HSE06 on r2SCAN+rVV10 geometries predicts that Ti-substituted Pca2₁ Hf₀.₅Zr₀.₅O₂, 12.5% of cation sites ((111) film, in-plane biaxial strain -2%, a single quasi-random Hf₁₄Zr₁₄Ti₄O₆₄ configuration, best (lowest) unconstrained path found for reversing P in 32 f.u.) has a calculated band gap (at the transition state) of 4.71 eV.
DFT (PBEsol) gives a single Ag atom adsorbed on monolayer 1T-HfS₂ (remark: the same calculation in r2SCAN+rVV10 missed its lab check on metal adatoms) a ΔE_ads from the free atom (negative = exothermic) of -1.703 eV.
PW6B95-D3(BJ)//ωB97X-D3(BJ) predicts that the insertion reaction SiHCl₃ + SiHCl → SiH₂ClSiCl₃ in the gas phase (remark: the same calculation in ωB97M-V missed its lab check on activation energies) has an activation enthalpy at 298 K relative to the separated reactants on the singlet surface of -2.8 kJ/mol.
r2SCAN + T-matrix and Boltzmann transport gives Cr on Zn's site in wurtzite ZnO (P63mc) (charge +1, 3 unpaired electrons, no free-carrier scattering, 1e20 defects/cm³, averaged over directions) (remark: this method missed its lab check on dopants that give free carriers; the defect's scattering is probably a little low; leaves out scattering by the defect's spin or reorientation) a κ_lat(200 K) of 50.2 W/(m·K), a κ_lat(400 K) of 25.6 W/(m·K) and a κ_lat(600 K) of 16.7 W/(m·K).
r2SCAN molecular dynamics predicts that the recoil ejection of InF from the surface of bixbyite-structure In₂O₃(111) carrying 3.4 bridging F per square nanometre after fluorination (outward-normal kick to the whole InF group incl. shared ligands, 3 In-O, 2 In-F and 2 F-In bonds to the surface, In 1.50 Å below the highest atom, 1.78 nm² cell, 0 K, one trajectory, 12.94 eV recoil) has a ΔPE at 13.62 fs of 1.51 eV, a ΔPE at 25.08 fs of 2.94 eV, a ΔPE at 40.47 fs of 4.85 eV, a ΔPE at 57.73 fs of 6.72 eV, a ΔPE at 80.47 fs of 7.89 eV and a ΔPE at 107.47 fs of 9.15 eV.
r2SCAN+rVV10 gives the etch step (*O)SiF3 + HF(g) + H2O(g) → *OH + H2O(g) + SiF4(g) (HF breaking the last Si-O back bond, with H2O as the proton's relay; once the site has reacted with 2 HF) on amorphous SiO₂ slab carrying 4.1 F atoms per nm² of surface (at the Si atom initially coordinated to three F at 1.56, 1.57 and 1.57 Å and one O at 1.60 Å, breaking the 1.60 Å bond, 1.45 nm² supercell) (remark: one patch of a glass that a learned potential made; one site of one small amorphous model; the saddle covers only part of the step; the saddle may be that of another motion; the surface is metastable, as it has a lower form) a change in the slab's outward dipole per simulation cell on going from the unreacted surface to the saddle point of 0.29 e Å.
HSE06-D3(BJ) on r2SCAN+rVV10 geometries predicts that a bilayer of MoSiGeN4 (N-Si-N-Mo-N-Ge-N from the bottom) on MoSiGeN4 (N-Ge-N-Mo-N-Si-N from the bottom) in AbBcBbA AbBcBbA stacking (stacking written from the bottom layer up, anion sites capitalized) (remark: not checked against measurements; sensitive to the layer spacing, which this method didn't relax) has a total energy relative to AbBcBbA BcCaCcB stacking of 95.20 meV per unit cell.
transition-state theory on RPBE with PBEsol's prefactor predicts that a single W adatom at a close-packed step of Rh(100) (remark: the same calculation in r2SCAN+rVV10 missed its lab check on barriers; the adatom is metastable, as it's lower once it enters or rearranges the surface) has a per-path rate constant for adatom hopping on the terrace at 25 °C of 3.9e-15 s⁻¹, a per-path rate constant for adatom hopping on the terrace at 100 °C of 9.5e-10 s⁻¹, a per-path rate constant for adatom hopping on the terrace at 250 °C of 0.0013 s⁻¹ and a per-path rate constant for adatom hopping on the terrace at 400 °C of 3.3 s⁻¹.
DFT (PBEsol) predicts that one adsorbed tin atom on a dimerized Si(100)-(2×1) surface whose dimer atoms each carry a single hydrogen atom (remark: the same calculation in r2SCAN+rVV10 missed its lab check on barriers; a lower route may have been missed) has a surface migration energy by the hopping mechanism, easiest direction of 1.240 eV.
HSE06 on r2SCAN geometries predicts that a recoiling As atom in InGaAs2 (CuAu-ordered zinc blende structure, bonded to 2 Ga and 2 In, 144-atom cell at 0 K, kicked along [-1 0.89 0.53], 12° from pointing at a bonded neighbour, on a line that passes 0.5 Å from the Ga atom 2.4 Å ahead, one trajectory after a recoil of 10.9 eV) (remark: not checked against measurements) has a maximum potential energy along the trajectory relative to the perfect crystal of 8.71 eV.
harmonic transition-state theory on r2SCAN+rVV10//rev-vdW-DF2 gives the dissociation of adsorbed HCHO into adsorbed HCO and H on Ru(0001) with 1.9 preadsorbed Cp ligands per nm² (simulation cell of 1.59 nm² in the surface plane) (remark: the same calculation in rev-vdW-DF2 missed its lab check on clean surfaces' barriers; any barrier to entering the layer is left out; may be too fast, as any rise to the separated fragments isn't counted; a reactant or product has no intact minimum) a log10(reaction probability per collision from the gas) at 300 °C, site blocking by the layer ignored of 0.0.
HSE06 hybrid DFT predicts that the Al-N pair (Al(Zr)–N(O)) in HfZrO₄ (No. 7) (polar orthorhombic phase, Hf and Zr in alternate (001) planes, charge +1, spin 1/2, on the O site with 1 Hf and 2 Zr at a mean 2.11 Å, about C1 symmetry, nucleus: Hf with 7 O at 2.05 to 2.27 Å, 3.06 Å from the atom with the most spin) (remark: the isotropic part lacks core polarization) has a ¹⁷⁷Hf isotropic hyperfine parameter a_iso of 27.7 MHz and a ¹⁷⁷Hf dipolar HFC A_dip (A∥ = A_iso + 2A_dip) of 2.27 MHz.